First-principles data

## wurtzite GaN (space group P63mc), B on Ga's site next to Sn on Ga's site, charge +1, C1 symmetry, local vibrational mode: the highest of 7
r2SCAN results
remark: may lie within the host's longitudinal optical band
isotopic shift Δν in the harmonic approximation (¹⁰B relative to ¹¹B at the B atom of the defect): 18.8 cm^-1

## zinc-blende gallium monophosphide (space group F-43m, #216), defect pair of N on the P site and O on the P site, charge 0, Cs symmetry, local vibrational mode: the 5th highest of 5
r2SCAN results
harmonic ¹⁶O → ¹⁸O isotope shift for the defect O atom: -19.0 cm^-1

## 4H-carborundum, defect pair of Ti on the Si site and the N interstitial, 4H polytype, charge +2, Cs symmetry, local vibrational mode: the only one, mainly a stretch of C-N
r2SCAN results
change in harmonic vibrational frequency on ¹⁵N labelling of the ¹⁴N atom of the defect: -23.4 cm^-1
harmonic wavenumber shift on replacing ¹²C with ¹³C at a neighboring site 1.26 Å from the defect N atom: -32.9 cm^-1

## wurtzite zinc monoxide (space group P6_3mc, #186), defect pair of In on the Zn site and N on the O site, charge 0, C3v symmetry, local vibrational mode: the highest of 2, mainly a stretch of In-N
r2SCAN results
remark: its lab check passed, but had no case like this
change in harmonic vibrational frequency on ¹⁵N labelling of the ¹⁴N atom of the defect: -18.8 cm^-1